DFT results

Task: estimate the vdW-DF-C09 result for the (110) surface of Pd2Au3CuSn6 (C2/m) (12.3 Å film) (remark: doubtful: it includes the strain energy of another functional's geometry).
Answer: surface energy 1.17 J m⁻²

Task: estimate the LDA result for a neutral O interstitial in Zr4N3 (I4/mmm) (35-atom cell).
Answer: DOS near E_F (about ±0.4 eV) 0.433 states/eV per atom

Q: What does HSE06 give for the (10-11) surface of In8GaSn6 (R-3) (13.6 Å film)?
A: The workfunction is 4.01 eV.

Q: What does PET-OMAD-S (machine-learned potential) give for gallium incorporated on the cadmium sublattice (Ga_Cd) (site 4 of 5) in Cd7HgS7Se (No. 8) (1 in 14)?
A: The substitution energy is 0.24 eV.

Q: What does LDA give for tellurium incorporated on the sulfur sublattice (Te_S) in BeCu2SiS4 (No. 121) (1 in 20)?
A: The theoretical width of the largest electronic gap close to E_F is 1.273 eV and the theoretical energy gap between occupied and unoccupied states is 1.273 eV.

Q: What does PBEsol+D3(BJ) give for a (100)-oriented NaAgIn2Te4 surface (No. 121) (12.8 Å film)?
A: The EA is 4.21 eV.

Q: What does r2SCAN give for AuAs2OF11 (No. 1) (close pair) (remark: doubtful: it includes the strain energy of another functional's geometry)?
A: The pair association energy (negative favors association) is 0.618 eV.

Q: What does r2SCAN give for a neutral B vacancy in V5GaB2 (I4/mcm) (32-atom cell)?
A: The maximum change in position of a host atom is 0.218 angstrom.